Calculated properties

## Mo((CH3)3CN)2(N(CH3)2)2 adsorbed on Si-terminated Mo3Si(110)
rev-vdW-DF2 results
longest C-C bond length within the adsorbate: 1.54 Å

## MoH2(cyclo[CCHCHCHCH])Cp adsorbed on Mo/Si-terminated tetragonal MoSi2(110)
rev-vdW-DF2 results
remark: an adsorbate's ring lies on the surface, and has nearly left its metal
longest C-C bond length within the adsorbate: 1.45 Å
longest Mo-H bond length within the adsorbate: 1.86 Å